Simulation summary

Calculations on interstitial Ni in 2H-MoTe2 [P63/mmc] (with the pure elements as reservoirs) with hybrid DFT (HSE06) (remark: a lower state may be missing; a hybrid suits this metal reservoir poorly; not checked against measurements) yield a defect formation energy E^f for a mid-gap Fermi level of 0.67 eV, an equilibrium charge state for a mid-gap Fermi level of 0.00 e, a defect formation energy at the valence band maximum (q = +1) of 0.18 eV, a defect formation energy at the valence band maximum (q = 0) of 0.67 eV and a defect formation energy at the valence band maximum (q = -1) of 1.81 eV.

Calculations on SiH3Cl adsorbed on silicon-terminated RhSi(011) with the MnP structure (lattice axes b < a < c) and a precoverage of 8.8 Cl per nm² (supercell area of 1.58 nm²) with rev-vdW-DF2 yield a q_ads (Bader) of 0.00 e, a ΔΦ_ads of 0.18 eV and a top harmonic vibrational frequency of the adsorbed species of 2194 cm-1.